r2SCAN+SOC predicts that Ge$_2$La$_4$SSe in Imma (46% unlike-species pairs, Imma ordering) (remark: doubtful: it includes the strain energy of another functional's geometry) has an energy relative to the P2/m order of 0.032 meV/atom. MACE-MPA-0 (machine-learned potential) gives BiInSn in Pnma ((010) in-plane biaxial strain of +1%) an energy relative to the unstrained cell of 1.050 meV/atom and a mean in-plane stress, positive in tension of 0.559 GPa. HSE06 hybrid DFT gives Cd$_3$SSnTe$_3$ in P3m1 ((11$\bar{2}$0) in-plane biaxial strain of +0.8%) a calculated smallest direct gap of 1.738 eV, an energy relative to the unstrained cell of 0.445 meV/atom and a mean in-plane stress, positive in tension of 0.368 GPa. SG4 predicts that As$_3$Ga$_2$In$_4$Sb$_3$ in P$\bar{4}$m2 has a shear modulus (Hill average) of 23.55 GPa, a Young's modulus (Hill average) of 61.36 GPa, an elastic constant C11 of 85.38 GPa, an elastic constant C12 of 29.08 GPa, an elastic constant C13 of 40.95 GPa and an elastic constant C33 of 74.47 GPa. PBEsol+SOC predicts that NpSi in P2$_1$/m ((100) in-plane biaxial strain of +4.5%) has a density of states within about 0.4 eV of the Fermi level of 2.189 states/eV per atom, a largest spin moment on one atom of 3.029 μB and a largest orbital moment on one atom, in size of 1.889 μB. DFT (PBEsol) predicts that Cs$_6$NbSe$_8$Ta in P$\bar{4}$3m (in the Cs$_6$TaNbPo$_8$ lattice) has an onset of strong absorption (10 per μm) of 2.384 eV, a reflectance at 589 nm of 19.43 %, a refractive index at 589 nm of 2.569, an extinction coefficient at 589 nm of 0.131, a refractive index at 193 nm of 1.311 and an extinction coefficient at 193 nm of 1.099. PET-OMat-S+D3(BJ) (machine-learned potential) predicts that Al$_5$Sb$_3$Te$_3$ in Pmm2 has a bulk modulus of 39 GPa. TASK predicts that Ni5GaSe2 in I4/mmm (-3% biaxial strain in the (001) plane) has a calculated band gap of 0.00 eV. DFT (PBEsol) gives Ti4Mo3 in Cm (+2% biaxial strain in the (010) plane) a volume of 16.1 Å³/atom. r2SCAN meta-GGA predicts that Ag$_2$Au$_9$Cu in Cmmm (4 GPa) has a volume of 16.6 Å³/atom. N12 gives C4H3N3 in Pc (remark: doubtful) a hole mass (harmonic mean over directions) of 7.534 m_e. r2SCAN meta-GGA predicts that Al$_4$CuEu$_2$Pt in Amm2 has a net magnetic moment of 1.78 μB/atom. HSE06 hybrid DFT gives HfOY$_3$ in Pm$\bar{3}$m a density of states within about 0.2 eV of the Fermi level of 0.863 states/eV per atom. PET-MAD-S 1.6 (machine-learned potential) predicts that Na2ScBiSe2S2 in P2/m (remark: without LO-TO splitting) has a highest zone-center phonon frequency of 264 cm-1. HSE06 hybrid DFT gives Co$_7$Cu$_4$Li in Pmm2 a calculated band gap of 0.00 eV. r2SCAN meta-GGA gives Ba3Ga2O6 in I4/mmm (at 5 GPa) a volume of 14.8 Å³/atom.